Simulation summary

compound & functional & remark & density [g/cm³] & Young's modulus [GPa] & mean coordination & mean bond length [Å] & formation energy [eV/atom] \\
\hline
Ge0.07Si0.1Se0.83 glass & r²SCAN+rVV10 & a learned potential made the glass & 3.967 & 12.022 & 2.343 & 2.342 & -0.125 \\